First-principles data

compound & space group & case & theory & remark & binding energy of interstitial B to the vacancy (positive if they attract, without zero-point energy) [eV] & binding energy of interstitial B to the vacancy (positive if they attract, with zero-point energy from r2SCAN) [eV] \\
\hline
rhodium aluminide (RhAl) & Pm-3m, cubic & V_Al–B complex, 4 Rh and 1 Al around the boron atom & PBEsol on rescaled r2SCAN geometries & not checked against measurements & 3.01 & 3.07 \\